DFT results

At the DFT-r2SCAN level, a (0 1 0)-oriented Na₂Cu₅Si₄O₁₄ surface [P-1] (terminated by Cu over CuO) shows a surface formation energy of 0.9 J/m². At the DFT-r2SCAN level, a (0 0 1)-oriented LaPt₂Sb₂ surface [P2₁/m] (terminated by La over Sb and, on the other side, terminated by Pt over 2 Sb) shows an avg. surface energy γs of 0.98 J/m² and a mean surface stress (fxx + fyy)/2 (tension positive) of -0.2 N/m. At the DFT-HSE06 level, O on As's site in CdGa4As4S [R3m] (site 3a at 0 0 0.05) (remark: further charges may be stable) shows a (+/−) thermodynamic transition level above the valence band edge of 0.93 eV and a (+/−) thermodynamic transition level below the conduction band edge of 0.31 eV. At the DFT-HSE06 level, the Al_{Si} defect in orthorhombic zinc silicon nitride (remark: further charges may be stable) shows a ZPL position for electron capture by a center of charge 0 of 4.36 eV, an E_rel (e⁻ capture at q = 0) of 0.58 eV, a mean phonon energy ħω for electron capture at q = 0 of 74 meV, a lower-bound Huang-Rhys factor for capture of an electron by the defect with charge 0 of 7.9, a classical barrier for nonradiative electron capture in the 0 charge state of 6.14 eV and a peak photon energy emitted if electron capture by the 0 charge state is radiative of 3.78 eV. According to PBE0, the Al_{In}-Zn_{In} associate in c-indium oxide has a (0/−) thermodynamic transition level above the valence band edge of 1.48 eV. At the DFT-HSE06 level, interstitial H in Ga3O3(PO4) [R3m] shows a (+/−) thermodynamic transition level above the valence band edge of 4.58 eV and a (+/−) thermodynamic transition level below the conduction band edge of 0.85 eV. According to DFT-r2SCAN, a (1 0 1)-oriented BaVO₃Cl surface [Pnma] (terminated by Cl over Ba) has an energy of occupied surface states above the valence band maximum of 0.66 eV and an isotropic part of the surface stress tensor (positive for tension) of 0.5 N/m. According to DFT-r2SCAN, the (10-11) facet of YScO₃ (yttrium scandate) [R-3] (terminated by O over Sc, from the bulk band edges) has an electron affinity of 1.0 eV. At the r2SCAN+rVV10 with HSE06 band edges level, Sn on Sb's site in GeSb4S7 [P21/m] (site 2e at 0.85 0.25 0.45) (remark: further charges may be stable) shows a (+/−) thermodynamic transition level above the valence band edge of 0.48 eV and a (+/−) thermodynamic transition level below the conduction band edge of 1.15 eV. At the DFT-r2SCAN level, the (1 1 1) facet of cordierite (Mg₂Al₄Si₅O₁₈) (terminated by half a plane of O over O and Mg) shows a surface formation energy of 1.6 J/m². At the DFT-r2SCAN level, a (1 1 2)-oriented La₂Pd₃ZnSn₄ surface [P-4m2] (terminated by PdSn over La₂PdZnSn₂) shows a surface formation energy of 1.0 J/m². According to r2SCAN+U, a (1 1 0)-oriented ScMoF₆ surface [Fm-3m] (terminated by half a plane of F over ScMoF₂, from the bulk band edges) has a valence band maximum below the vacuum level of 8.1 eV. According to r2SCAN+rVV10 with HSE06 band edges, the N_{Te} defect in Al₂Te₅ [C2/m] (4i site at (0.18, 0, 0.61), under the growth conditions most favorable for the defect) has a defect formation energy of the 0 charge state for EF at the valence band edge of 2.44 eV and a defect formation energy of the -1 charge state for EF at the valence band edge of 2.46 eV. At the r2SCAN with HSE06 band edges level, the Si_{Sb} defect in Mg₂InSbN₄ [Pmn2₁] (in equilibrium with the host's decomposition products) shows an E_form (EF at midgap) of 1.81 eV. At the DFT-r2SCAN level, the (001) surface of HfTi2Pd4Sb4 [I-42m] (ending in half a plane of Pd over HfSb2, from the bulk band edges) shows a valence band maximum below the vacuum level of 4.6 eV. At the r2SCAN with HSE06 band edges level, Nb vacancy in Nb2MoO8 [P1] (site 1a at 0.37 0.13 0.26) (remark: further charges may be stable) shows an unpaired-spin count for q = +1 of 0.00, an unpaired-spin count for q = 0 of 1, an unpaired-spin count for q = -1 of 2 and an unpaired-spin count for q = -5 of 0.00. According to DFT-HSE06, O vacancy in cubic SrTiO3 [Pm-3m] (remark: further charges may be stable; The perfect crystal gains by a distortion that a defect or a carrier set off in another calculation, so it is probably unstable at 0 K, and these numbers are for the undistorted form) has a (2+/+) thermodynamic transition level above the valence band edge of 3.34 eV, a (2+/+) thermodynamic transition level below the conduction band edge of 0.00 eV, a (+/0) thermodynamic transition level above the valence band edge of 3.34 eV and a (+/0) thermodynamic transition level below the conduction band edge of 0.00 eV. According to DFT-HSE06, a (0 1 0)-oriented Ba₂Al₆O₁₁ surface [Pnnm] (terminated by Ba over 2 O, from the bulk band edges) has a valence band maximum below the vacuum level of 4.7 eV. At the PBE0 level, the Al_{Zn}-Hᵢ associate in wurtzite zinc oxide (remark: at or just beyond a band edge in HSE06) shows a (2+/0) thermodynamic transition level above the valence band edge of 3.07 eV and a (2+/0) thermodynamic transition level below the conduction band edge of 0.14 eV. At the r2SCAN+rVV10 with HSE06 band edges level, Al on Ge's site in Cu2CdGeTe4 [I-42m] (in the growth that favours it most) shows a defect formation energy of the 0 charge state for EF at the valence band edge of 0.48 eV and a defect formation energy of the -1 charge state for EF at the valence band edge of 0.51 eV. According to DFT-HSE06, the (210) surface of In3AlSb4 [P-43m] (ending in half a plane of In over Sb, from the bulk band edges) has an electron affinity of 3.9 eV. According to r2SCAN+rVV10, BaCaPdGa [R3m] has a volume per atom of 33 Å³/atom. At the DFT-r2SCAN level, a random alloy of Ag1.8Cu0.2ZnSnS4 [I-42m] shows a volume per atom of 23 Å³/atom. According to r2SCAN with HSE06 band edges, the Al_{B} defect in Ba₃Al(BO₃)₃ [R-3] (in the growth limit that most favours this defect) (remark: further charges may be stable) has a defect formation energy of the 0 charge state for EF at the valence band edge of 1.19 eV.